Computed values

* α-strontium metasilicate in C2/c, -1.5% biaxial strain in the (010) plane: MACE-MPA-0 (machine-learned potential) ΔE vs. the undeformed cell 3.121 meV per atom, mean in-plane stress (negative in compression) -2.180 GPa
* ZrCr3Al2C2 in P3m1: DFT-LDA formation energy from the elements -0.26 eV atom⁻¹